1. cubic AuCaSrSb (F-43m, No. 216), +0.75% [100] uniaxial strain: LDA (VWN) calculated band gap 0.4 eV
2. trigonal TiTaN (P-3m1, No. 164): PET-MAD-S 1.6 (machine-learned potential) frequency of the lowest Γ-point optical mode (negative values denote imaginary frequencies) 83.12 cm⁻¹